## a-In-Zn-O (cation ratio In:Zn = 1:3), In atom (with a share of the trapped electrons; neighbours O at 2.14, 2.20, 2.20, 2.23 and 2.31 Å; nearest metal Zn at 3.02 Å; 4.45 Å from the defect) at interstitial H (charge -1; as a hydroxyl; nearest metals Zn at 2.3 Å, Zn at 2.4 Å, In at 2.7 Å, Zn at 2.7 Å and Zn at 2.8 Å)
r2SCAN ΔSCF results
remark: not checked against measurements; a learned potential made the glass; it may ionize in a larger cell; metals trap two of the electrons, and in HSE06 such forms are almost never as stable as charge +1; without the cell's charged background, about 0.2 eV higher per unit of positive charge
In 3d core-level shift (CLS) from the mean In binding energy in the pristine film: -0.18 eV

## anatase titanium(IV) oxide, Cu incorporated on the Ti sublattice, charge 0, spin 3/2, about C2v symmetry, nucleus: O with 2 Ti at 1.88 to 1.96 Å and 1 Cu at 1.96 Å, 1.96 Å from the atom with the most spin, mean of 2 alike
HSE results
remark: a lower, rearranged state exists
smallest-magnitude principal value of the ¹⁷O hyperfine tensor: -16.5 MHz
¹⁷O HFC principal value Aii (second largest in magnitude): -16.5 MHz
¹⁷O principal hyperfine coupling constant (largest in magnitude): -38.3 MHz
core spin-polarisation contribution to A_iso(¹⁷O): 5.98 MHz

## V + Zr system (two neutral atoms in free space), lowest electronic state found, head-on collision, by centre-of-mass energy
scalar-relativistic Hartree-Fock results
remark: not checked against measurements
apsis of the collision at 3 eV: 1.956 Å
apsis of the collision at 10 eV: 1.573 Å
apsis of the collision at 30 eV: 1.302 Å
apsis of the collision at 100 eV: 1.032 Å
apsis of the collision at 300 eV: 0.807 Å
apsis of the collision at 1000 eV: 0.578 Å

## Si(100)-(2×1):H (one H on each dimer atom) with 0.8 H per nm² replaced by Cl, 1.18 nm² cell
HSE06//r2SCAN+rVV10 results
remark: r2SCAN+rVV10 missed its lab check on level shifts
vacuum-level shift ΔE_vac from the unmodified surface, with the slab-interior potential as reference: 0.22 eV

## O vacancy with added F near the amorphous SiO2/amorphous InGaZnO4 interface (model 2), 5.7 Å into the amorphous SiO2 from interface 2
r²SCAN results
remark: one site in one model; one charge is only metastable; the same calculation in HSE06 missed its lab check
ε(+1/0) − E_VBM, a-InGaZnO4: 2.92 eV

## a-In-Ga-O (cation ratio In:Ga = 3:1), O atom (bonded to 4 In at 2.13 to 2.27 Å), defect-free, quenched sample 4
LAK on r2SCAN geometries results
remark: such values missed their lab check; a learned potential made the glass
¹⁷O quadrupole coupling constant (C_Q): -0.79 MHz

## Ti solute at the Σ5(001) twist GB in bcc Mo, substituting for Mo, 1.01 solute atoms per nm²
r2SCAN + Landauer transport results
remark: this method missed its lab check on pure metals' clean boundaries; the solute hardly binds there; the solute's site lies off the boundary plane; may not be converged
solute contribution to the specific grain boundary resistance: 0.010 fΩ m²
specific resistance: 1.13 fΩ m²
average probability of electron reflection: 58.2 %
ballistic Landauer conductance per unit area: 0.5168 ×10¹⁵ S/m²

## an isolated pair of neutral Be and S atoms, lowest electronic state found, head-on collision, by centre-of-mass energy
scalar-relativistic LDA results
remark: not checked against measurements
apsis of the collision at 1000 eV: 0.2565 Å
apsis of the collision at 3000 eV: 0.1373 Å